Computed values

Task: estimate the r²SCAN result for Co2Ni3 (space group I4/mmm).
Answer: average volume per atom 11 Å3/atom

Q: What does r²SCAN give for triclinic TaMg₄N₄ (space group P1̄, No. 2)?
A: The average volume per atom is 12 Å3/atom.